| formula | space group | case | functional | remark | largest atomic shift in the host crystal [Å] |
|---|---|---|---|---|---|
| InCu3O2 | R-3m | neutral O interstitial, 24-atom cell | DFT (PBE) | doubtful: the result may have an error that comes from the set-up or the analysis | 2.419 |
| Cd4SeTe3 | P3m1 | neutral Li interstitial, 32-atom cell | DFT (PBEsol) | - | 0.129 |
| MgZnSe2 | P3m1 | neutral H interstitial, 36-atom cell | DFT (PBEsol) | - | 0.111 |
| CdSnF6 | R-3 | neutral Cu interstitial, 32-atom cell | DFT (PBE) | - | 0.140 |